DFT results

* Sc5YGaN7 (space group R3m): r²SCAN hole mass (harmonic mean over directions) 0.584 m_e
* α-B2O3 (space group P3121): r²SCAN (remark: doubtful) hole mass (harmonic mean over directions) 3.395 m_e
* C4H12F4O2Se2Sn2 (space group P-1), uniaxially strained by +2.4% along [100]: r2SCAN+D3(BJ) hole mass (harmonic mean over directions) 2.227 m_e
* C22H18O2 (space group P-1), external pressure of 2 GPa: rVV10 (remark: doubtful) hole mass (harmonic mean over directions) 3.534 m_e
* RbKSrCr2O8 (space group R3m): HSE (remark: doubtful) hole mass (harmonic mean over directions) 2.855 m_e
* yttrium tantalum oxide (YTaO4) (space group P-4m2): GGA-PBEsol hole mass (harmonic mean over directions) 1.330 m_e
* InSb3STe5 (space group Cm): HSE (remark: doubtful) hole mass (harmonic mean over directions) 0.251 m_e
* Li2SrGeSe4 (space group I-42m), external pressure of 2 GPa: AM05 hole mass (harmonic mean over directions) 0.602 m_e